Crystal, Symmetry, Case, Functional, Remark, Result
gaseous MgCp(NCO)⁺, -, "doublet, cation of: (cyclopentadienyl)(isocyanato)magnesium", ωB97X-D3(BJ), -, zero-point energy 2.580 eV
zinc-blende GaAs, F-43m, "As on Ga's site, in its lowest form at each charge", HSE06 hybrid DFT, -, isotropic elastic dipole in charge state +2 with the Fermi level at the VBM (positive for lattice expansion) 3.0 eV
"bare CoSi2(111), ending in a Si-Co-Si trilayer", -, "I atom (bonded to Si) of intact adsorbed SiH2I2, coverage 0.91 per nm²", r2SCAN+rVV10, "at best metastable, as a reacted form is lower", d(I–Si) 2.42 angstrom; height above the topmost non-hydrogen atom of the adsorbate-free surface 3.6 angstrom
amorphous indium gallium oxide with an atomic In:Ga ratio of 1:1, -, metal with a share of the trapped electrons at an O vacancy holding one H (charge -1; with two electrons trapped on metals), r2SCAN ΔSCF, "not checked against measurements; a learned potential made the glass; without the cell's charged background, about 0.2 eV higher per unit of positive charge; some sites may ionize in a larger cell; most sites are probably less stable than at charge +1", "average In 3d binding energy shift of the 4 In atoms coordinated by 4 O, with respect to the In average in the defect-free film -0.66 eV; average In 3d binding energy shift of the 4 In atoms coordinated by 5 O, with respect to the In average in the defect-free film -0.50 eV"